DFT results

## monoclinic C8H10Cl2O4Pb2 in P2_1/c, #14
r²SCAN+rVV10 results
calculated direct band gap with SOC: 3.55 eV

## SrICl in P21/m
r²SCAN+rVV10 results
calculated direct band gap with SOC: 4.61 eV

## Tl6CdF8 in R-3
DFT-r2SCAN results
calculated direct band gap with SOC: 3.44 eV

## Zr2RuPdSb2 in I-42d
DFT-r2SCAN results
calculated direct band gap with SOC: 1.19 eV

## trigonal CsTlGeF6 in P312, #149
DFT-r2SCAN results
calculated direct band gap with SOC: 5.11 eV

## monoclinic K2PbCu2Br6 in C2/m, #12
r²SCAN+rVV10 results
calculated direct band gap with SOC: 1.77 eV

## orthorhombic K2PbSnS4 in Pmn2_1, #31
r²SCAN+rVV10 results
calculated direct band gap with SOC: 2.21 eV

## trigonal Ac2PH2Cl in P-3m1, #164
DFT-r2SCAN results
calculated direct band gap with SOC: 1.86 eV

## Pb2CdTeO6 in C2/c
DFT-r2SCAN results
calculated direct band gap with SOC: 2.92 eV

## Tl2Te2O5 in P21/c
r²SCAN+rVV10 results
calculated direct band gap with SOC: 2.76 eV

## monoclinic K2Th2SnTe6 in C2/m, #12
r²SCAN+rVV10 results
calculated direct band gap with SOC: 1.88 eV

## monoclinic K2Hg2(SO3)Cl4 in P2_1/m, #11
DFT-r2SCAN results
calculated direct band gap with SOC: 3.10 eV

## trigonal CsTl3Br8 in P-3m1, #164
r²SCAN+rVV10 results
calculated direct band gap with SOC: 1.75 eV

## tetragonal CdAu2Br4 in I-42m, #121
r²SCAN+rVV10 results
calculated direct band gap with SOC: 0.65 eV

## trigonal CaMg2BiAs in P3m1, #156
r²SCAN+rVV10 results
calculated direct band gap with SOC: 0.64 eV

## monoclinic Rb2Hg2Te2S in C2/m, #12
r²SCAN+rVV10 results
calculated direct band gap with SOC: 1.00 eV